First-principles data

crystal	symmetry	case	method	remark	result
AlRh	Pm-3m	suspended 1.55 nm diameter [111]-oriented nanowire, 74-atom Al37Rh37 repeat unit	r²SCAN	-	share of the bulk's bonds lost in the ideal cut (bonds of up to 3.09 Å) 16 %; share of undercoordinated atoms in the ideal cut 49 %
interstitial C at the metastable form of the coincidence interface of Al-terminated θ-CuAl2(001) with Ta-terminated WC-type TaN(0001)	-	one solute atom per 1.08 nm², with TaN strained 0.1% and -3.7% to fit a 3:15 surface-cell match at 15° rotation	RPBE	not checked against measurements; an idealized interface, with no sites tried inside the TaN; the clean interface may be only metastable	segregation energy from an interstitial site in bulk CuAl2 (negative if bound) (most stable site) -0.38 eV